Simulation summary

sapphire (aluminum(III) oxide), Si dopant on an Al site neighboring interstitial H (Si<sub>Al</sub>–H<sub>i</sub>), net magnetization 0 μB (q = +2), 1 μB (q = +1) by DFT (r2SCAN) (remark: it has rearranged away from the named sites; one charge is never the lowest (negative U); the pair isn't bound at some charges; such energies were too low in their lab check) -> E<sub>opt</sub> (vertical), electron photoionization to the conduction band from charge +1 6.31 eV, vertical emission energy for radiative hole capture at charge state +1 0.84 eV
monoclinic zirconium(IV) oxide, Cl dopant on an O site (Cl<sub>O</sub>), O site with 3 Zr ligands, mean bond length 2.09 Å, net spin moment 1 μB when the charge is +2 and 0 μB when it is +1 by DFT (r2SCAN) (remark: one charge is never the lowest (negative U); one charge would lose its carrier to a band; the host also self-traps holes; such energies were too low in their lab check) -> vertical photoionization energy for hole emission from charge state +2 0.81 eV
monoclinic HfO2 [P21/c], In on Hf's site next to interstitial H, net spin 0 μB at charge 0 and 1 μB at charge -1 by HISS (remark: one charge is never the lowest (negative U); such values missed their lab check) -> E<sub>opt</sub> (vertical), electron photoionization to the conduction band from charge -1 1.34 eV
hexagonal boron nitride, N antisite on the B site (N<sub>B</sub>), net magnetization 0 μB (q = 0), 1 μB (q = -1) by DD-r2SCAN (remark: a lower electronic state was found; the same atoms are lower as another defect; such values missed their lab check) -> E<sub>opt</sub> (vertical), electron photoionization to the conduction band from charge -1 3.59 eV, vertical emission energy for radiative hole capture at charge state -1 3.15 eV
hafnium zirconate (HfZrO<sub>4</sub>) [#7], native O interstitial (O<sub>i</sub>), net magnetization 0 μB (q = 0), 1 μB (q = -1) by DD-r2SCAN (remark: a lower electronic state was found; one charge is never the lowest (negative U); such values missed their lab check) -> E<sub>opt</sub> (vertical), electron photoionization to the conduction band from charge -1 6.14 eV
wurtzite AlN [P63mc], As on Al's site, net spin 1 μB at charge -1 and 0 μB at charge -2 by DFT (r2SCAN) (remark: one charge is never the lowest (negative U); such energies were too low in their lab check) -> E<sub>opt</sub> (vertical), electron photoionization to the conduction band from charge -2 1.82 eV, vertical emission energy for radiative hole capture at charge state -2 3.09 eV
rutile germanium(IV) oxide, Os dopant on a Ge site (Os<sub>Ge</sub>), net magnetization 2 μB (q = 0), 1 μB (q = -1) by DD-r2SCAN (remark: such values missed their lab check) -> E<sub>opt</sub> (vertical), electron photoionization to the conduction band from charge -1 1.46 eV, vertical emission energy for radiative hole capture at charge state -1 3.54 eV
hexagonal lanthanum sesquioxide, Hf dopant on a La site (Hf<sub>La</sub>), net magnetization 1 μB (q = 0), 0 μB (q = -1), metastable geometry for q = 0 by HISS (remark: one charge is never the lowest (negative U); such values missed their lab check) -> E<sub>opt</sub> (vertical), electron photoionization to the conduction band from charge -1 1.27 eV
monoclinic gallium sesquioxide, Re dopant on a Ga site (Re<sub>Ga</sub>), Ga sublattice position coordinated by 6 O atoms, mean separation 2.00 Å, total spin magnetization 0 μB (charge state +4), 1 μB (charge state +3), metastable state of the +4 defect by HISS (remark: the host also self-traps holes; such values missed their lab check) -> vertical photoionization energy for hole emission from charge state +4 2.05 eV
4H-carborundum, Ge dopant on a Si site neighboring a S dopant on a C site (Ge<sub>Si</sub>–S<sub>C</sub>), on the C h site and the Si h site, net spin polarization 0 μB in the +2 charge state and 1 μB in the +1 charge state by HISS (remark: the pair isn't bound at some charges; such values missed their lab check) -> E<sub>opt</sub> (vertical), electron photoionization to the conduction band from charge +1 1.46 eV, vertical emission energy for radiative hole capture at charge state +1 2.22 eV